Computed values

According to r2SCAN+rVV10, HfCl4 adsorbed on a full inhibitor layer of acetylacetone (enol) (bound by Hacac + NH2* → C5H7O2* + NH3; 3.4 per nm²), less one molecule per cell, on NH₂/NH-terminated amorphous Si₃N₄ (4.3 NH₂/nm², 4.3 NH/nm²) (1.16 nm² cell) (remark: one patch of a glass that a learned potential made; the slab has a lower form) has a smallest separation between an Hf atom of the molecule and an O atom of an inhibitor of 2.12 Å, a vertical distance of the precursor's Hf above the undisturbed layer's highest heavy atom of 1.4 Å and a Q_Bader(adsorbate) of -0.10 e.